Within ωB97M-V/SMD//B3LYP-D4, the aqueous oxidation of the Si-Si bond of SiH2(OH)-SiH2BH3⁻ (a cluster model of boron-doped silicon) by H2O2 (reactants plus 3 explicit H2O, etchant conc. 1 M, multistep oxidative route) (remark: this method missed its lab check) is found to have a gas-phase electronic part of the Gibbs energy barrier at 25 °C of 30.3 kJ/mol, a continuum solvation part of the Gibbs energy barrier at 25 °C of 36.4 kJ/mol, a zero-point part of the Gibbs energy barrier at 25 °C of 3.1 kJ/mol, a thermal enthalpy part of the Gibbs energy barrier at 25 °C of -2.8 kJ/mol and an entropic (-TΔS) part of the Gibbs energy barrier at 25 °C of 57.4 kJ/mol.

the aqueous cleavage of the Si-O bond of SiF3-OSi(NH2)3 (a cluster model of silicon oxynitride) by OH⁻ (3 further explicit waters, etchant at 1 mol/L, associative path) was studied in ωB97M-V/SMD//B3LYP-D4 (remark: this method missed its lab check), where its gas-phase electronic part of the Gibbs energy barrier at 25 °C equals 124.7 kJ/mol, its continuum solvation part of the Gibbs energy barrier at 25 °C equals -66.9 kJ/mol, its zero-point part of the Gibbs energy barrier at 25 °C equals -3.2 kJ/mol, its thermal enthalpy part of the Gibbs energy barrier at 25 °C equals 0.4 kJ/mol and its entropic (-TΔS) part of the Gibbs energy barrier at 25 °C equals -0.7 kJ/mol.

the breaking of the silicon-silicon bond in SiH$_2$(OH)-SiH(SiH$_3$)$_2$ (a molecular model of silicon) by liquid water (pure water, 3 explicit water molecules added, direct reaction, no adduct formed) was studied in ωB97M-V/SMD//B3LYP-D4 (remark: this method missed its lab check), where its gas-phase electronic part of the Gibbs energy barrier at 25 °C equals 70.5 kJ/mol, its continuum solvation part of the Gibbs energy barrier at 25 °C equals -40.4 kJ/mol, its zero-point part of the Gibbs energy barrier at 25 °C equals 5.7 kJ/mol, its thermal enthalpy part of the Gibbs energy barrier at 25 °C equals -2.1 kJ/mol and its entropic (-TΔS) part of the Gibbs energy barrier at 25 °C equals 47.3 kJ/mol.

Within ωB97M-V/SMD//B3LYP-D4, the aqueous Ga–N oxidation reaction between H$_2$O$_2$ and the Ga(OH)$_2$(H$_2$O)–NH$_2$ molecular cluster model of GaN (reactants plus 3 explicit H2O, etchant conc. 1 M, multistep oxidative route) (remark: this method missed its lab check; probably too high, as this functional overestimates saddles with a long O-O bond; the metal has fewer neighbors than in many solids, so may react far more easily than its film; the metal may hold too few waters; ωB97M-V's barriers on metals are below measured ones) is found to have a gas-phase electronic part of the Gibbs energy barrier at 25 °C of -0.4 kJ/mol, a continuum solvation part of the Gibbs energy barrier at 25 °C of 110.6 kJ/mol, a zero-point part of the Gibbs energy barrier at 25 °C of -0.9 kJ/mol, a thermal enthalpy part of the Gibbs energy barrier at 25 °C of -0.9 kJ/mol and an entropic (-TΔS) part of the Gibbs energy barrier at 25 °C of 53.8 kJ/mol.

Within ωB97M-V/SMD//B3LYP-D4, the aqueous cleavage of the Hf-N bond of Hf(OH)3-NHHf(OH)3 (a cluster model of the oxidised surface of a nitride of Hf) by acid hydrolysis with H3O⁺ (3 further explicit waters, etchant at 1 mol/L, hydrolysis) (remark: this method missed its lab check; rough, as its top isn't a saddle; the metal has fewer neighbors than in many solids, so may react far more easily than its film; the metal may hold too few waters; ωB97M-V's barriers on metals are below measured ones; forms with a further bridge, which can be much lower, were left out) is found to have a gas-phase electronic part of the Gibbs energy barrier at 25 °C of 55.4 kJ/mol, a continuum solvation part of the Gibbs energy barrier at 25 °C of 19.1 kJ/mol, a zero-point part of the Gibbs energy barrier at 25 °C of -10.9 kJ/mol, a thermal enthalpy part of the Gibbs energy barrier at 25 °C of 0.8 kJ/mol and an entropic (-TΔS) part of the Gibbs energy barrier at 25 °C of -3.6 kJ/mol.

Within ωB97M-V/SMD//B3LYP-D4, the aqueous cleavage of the Ti-O bond of TiF3-OTi(OH)3 (a cluster model of TiO2) by HF (3 further explicit waters, etchant at 1 mol/L, a path on which the metal first binds the new group) (remark: this method missed its lab check; rough, as its top isn't a saddle; the metal has fewer neighbors than in many solids, so may react far more easily than its film; the metal may hold too few waters; ωB97M-V's barriers on metals are below measured ones; forms with a further bridge, which can be much lower, were left out) is found to have a gas-phase electronic part of the Gibbs energy barrier at 25 °C of 74.9 kJ/mol, a continuum solvation part of the Gibbs energy barrier at 25 °C of -26.0 kJ/mol, a zero-point part of the Gibbs energy barrier at 25 °C of -0.7 kJ/mol, a thermal enthalpy part of the Gibbs energy barrier at 25 °C of -0.7 kJ/mol and an entropic (-TΔS) part of the Gibbs energy barrier at 25 °C of 0.2 kJ/mol.

the silicon nitride wet-etch step in which aqueous H$_3$O⁺ breaks the Si-N bond of the model cluster Si(NH$_2$)$_2$(OH)-NH$_2$ by acid hydrolysis (3 additional explicit H₂O, etchant at 1 mol L⁻¹, associative reaction path) was studied in ωB97M-V/SMD//B3LYP-D4 (remark: this method missed its lab check; ωB97M-V's Si-N barriers are far below those from measured etch rates), where its gas-phase electronic part of the Gibbs energy barrier at 25 °C equals 22.9 kJ/mol, its continuum solvation part of the Gibbs energy barrier at 25 °C equals 27.9 kJ/mol, its zero-point part of the Gibbs energy barrier at 25 °C equals -13.2 kJ/mol, its thermal enthalpy part of the Gibbs energy barrier at 25 °C equals 2.3 kJ/mol and its entropic (-TΔS) part of the Gibbs energy barrier at 25 °C equals -6.5 kJ/mol.

Within ωB97M-V/SMD//B3LYP-D4, the aqueous cleavage of the Si-C bond of Si(OH)3-CH2Cl (a cluster model of a low-k film, as made or after a plasma) by F⁻ (3 additional explicit H₂O, etchant at 1 mol L⁻¹, associative reaction path) (remark: this method missed its lab check) is found to have a gas-phase electronic part of the Gibbs energy barrier at 25 °C of -52.8 kJ/mol, a continuum solvation part of the Gibbs energy barrier at 25 °C of 109.8 kJ/mol, a zero-point part of the Gibbs energy barrier at 25 °C of 8.8 kJ/mol, a thermal enthalpy part of the Gibbs energy barrier at 25 °C of -3.9 kJ/mol and an entropic (-TΔS) part of the Gibbs energy barrier at 25 °C of 62.7 kJ/mol.